We ran r2SCAN on Ag2MgF8 in P4/mcc and found that its shear modulus μ is 27 GPa and its modulus of elasticity is 67 GPa.
When LiLuTi2O6 in Pnma is calculated with r2SCAN, the shear modulus μ is 87 GPa and the modulus of elasticity is 227 GPa.
When lead(II) tungstate in I4₁/amd, no. 141 is calculated with r2SCAN, the shear modulus μ is 16 GPa and the modulus of elasticity is 46 GPa.
We ran r2SCAN on Hf₄N₄Sc in I4/m, no. 87 and found that its shear modulus μ is 140 GPa and its modulus of elasticity is 347 GPa.
We ran r2SCAN on zinc antimonate in P4₂/mnm, no. 136 and found that its shear modulus μ is 96 GPa and its modulus of elasticity is 248 GPa.
We ran r2SCAN on B₆OsReRu in P3̄m1, no. 164 and found that its shear modulus μ is 247 GPa and its modulus of elasticity is 595 GPa.
We ran PBEsol on OTa₄ in I4/mmm, no. 139 and found that its shear modulus μ is 92 GPa and its modulus of elasticity is 244 GPa.
When Pt7I2Br12 in Cmce is calculated with r2SCAN, the shear modulus μ is 2 GPa and the modulus of elasticity is 7 GPa.
We ran r²SCAN+rVV10 on Hg2GeS2 in P-4m2 and found that its shear modulus μ is 12 GPa and its modulus of elasticity is 31 GPa.
When FeCo6Ni in Fm-3m is calculated with r2SCAN, the shear modulus μ is 95 GPa and the modulus of elasticity is 248 GPa.
When Ge₂Tc₅W₂ in I4/mmm, no. 139 is calculated with PBEsol, the shear modulus μ is 106 GPa and the modulus of elasticity is 282 GPa.
We ran r²SCAN+rVV10 on aluminum antimonide in Cm, no. 8 and found that its shear modulus μ is 26 GPa and its modulus of elasticity is 66 GPa. Measurements on AlSb (F-43m) find a shear modulus of 33 GPa (polycrystal, 298 K) and a Young's modulus of 83 GPa (polycrystal, 298 K).
When NbO2 in P21/c is calculated with r2SCAN, the shear modulus μ is 87 GPa and the modulus of elasticity is 232 GPa. In experiments on NbO2 (tetragonal, I41/a), the shear modulus is 97.19 GPa (296 K, Hill average from single-crystal constants, ultrasonic pulse).
We ran r2SCAN on Al₇Li in Fm3̄m, no. 225 and found that its shear modulus μ is 47 GPa and its modulus of elasticity is 119 GPa.
We ran r2SCAN on Ba₂CuNi₂ in P3̄m1, no. 164 and found that its shear modulus μ is 11 GPa and its modulus of elasticity is 29 GPa.
When C₆Ca₂Y in C2/m, no. 12 is calculated with r2SCAN, the shear modulus μ is 34 GPa and the modulus of elasticity is 90 GPa.